{"formula": "O8P2SbV", "sg": "P2_1/m", "xc": "hybrid DFT (HSE06)", "calculated band gap [eV]": 3.18}
{"formula": "C6H16Br4Cu2N2", "sg": "P2_1/c", "xc": "hybrid DFT (HSE06)", "calculated band gap [eV]": 4.00}
{"formula": "Ba2F6Mg", "sg": "P-3m1", "xc": "hybrid DFT (HSE06)", "calculated band gap [eV]": 9.57}
{"formula": "CuKNa4O2Te", "sg": "P4/mmm", "xc": "hybrid DFT (HSE06)", "calculated band gap [eV]": 2.47}
{"formula": "HfO7Pu3", "sg": "Cmcm", "xc": "hybrid DFT (HSE06)", "calculated band gap [eV]": 0.94}
{"formula": "Bi2Cu2O4Te2Th", "sg": "I4/mmm", "xc": "hybrid DFT (HSE06)", "calculated band gap [eV]": 0.35}
{"formula": "CsLiVCl6", "sg": "P312", "xc": "hybrid DFT (HSE06)", "calculated band gap [eV]": 2.48}
{"formula": "C15H10ClNOS2", "sg": "P-1", "xc": "hybrid DFT (HSE06)", "calculated band gap [eV]": 3.39}
{"formula": "AgAs2LiRa", "sg": "I-4m2", "xc": "hybrid DFT (HSE06)", "calculated band gap [eV]": 0.00}
{"formula": "Mg2Pd3Si", "sg": "Cmmm", "xc": "hybrid DFT (HSE06)", "calculated band gap [eV]": 0.00}
{"formula": "GdOsRhSi2", "sg": "I-4m2", "xc": "hybrid DFT (HSE06)", "calculated band gap [eV]": 0.00}
{"formula": "Ba2Ca2OSb2", "sg": "I4/mmm", "xc": "hybrid DFT (HSE06)", "calculated band gap [eV]": 0.95}
{"formula": "KTb(SeO4)2", "sg": "P-3", "xc": "DFT (r2SCAN)", "remark": "4f levels left out", "calculated band gap [eV]": 4.78}
{"formula": "CaMnO6Te", "sg": "P-31c", "xc": "hybrid DFT (HSE06)", "calculated band gap [eV]": 4.32}
{"formula": "CdO6TeTh", "sg": "P-31c", "xc": "hybrid DFT (HSE06)", "calculated band gap [eV]": 4.60}
{"formula": "AgS2Sc4", "sg": "Cmcm", "xc": "DFT (r2SCAN)", "calculated band gap [eV]": 0.00}
{"formula": "Li3Pu3S8Sn", "sg": "R-3m", "xc": "DFT (r2SCAN)", "calculated band gap [eV]": 0.00}
{"formula": "Ca2CuP2", "sg": "C2/m", "xc": "hybrid DFT (HSE06)", "calculated band gap [eV]": 0.12}
{"formula": "BaLi2S4Sn", "sg": "I-42m", "measured": "band gap = 3.07 eV (tetragonal)", "xc": "hybrid DFT (HSE06)", "calculated band gap [eV]": 3.58}
{"formula": "Na3In3TcO8", "sg": "R-3m", "xc": "DFT (r2SCAN)", "calculated band gap [eV]": 1.77}
{"formula": "Bi2CoO8Pd3", "sg": "P-1", "xc": "hybrid DFT (HSE06)", "calculated band gap [eV]": 0.00}
{"formula": "C2H6ClNO4S2", "sg": "P21/c", "xc": "hybrid DFT (HSE06)", "calculated band gap [eV]": 5.41}
{"formula": "Br8Cd2CsNp", "sg": "P-3", "xc": "hybrid DFT (HSE06)", "calculated band gap [eV]": 3.37}
{"formula": "Ca6NP2S", "sg": "P2_1/c", "xc": "DFT (r2SCAN)", "calculated band gap [eV]": 0.00}
{"formula": "Fr4NaCd3F12", "sg": "Im-3m", "xc": "hybrid DFT (HSE06)", "calculated band gap [eV]": 0.00}
{"formula": "Cs3Na2AgF9", "sg": "P-3m1", "xc": "hybrid DFT (HSE06)", "calculated band gap [eV]": 0.28}
{"formula": "AlCa2CoO5", "sg": "P1", "xc": "hybrid DFT (HSE06)", "calculated band gap [eV]": 1.96}
{"formula": "Nb2TaTe8V", "sg": "R3m", "xc": "hybrid DFT (HSE06)", "calculated band gap [eV]": 0.00}
{"formula": "LiGeS", "sg": "P-3m1", "xc": "DFT (r2SCAN)", "calculated band gap [eV]": 0.00}
{"formula": "RaPb3O4", "sg": "P-62c", "xc": "hybrid DFT (HSE06)", "calculated band gap [eV]": 2.90}
{"formula": "Cl8LiPu3", "sg": "R-3m", "xc": "r²SCAN+rVV10", "calculated band gap [eV]": 0.00}
{"formula": "Fe6Ni5Pd", "sg": "Cmmm", "xc": "DFT (r2SCAN)", "calculated band gap [eV]": 0.00}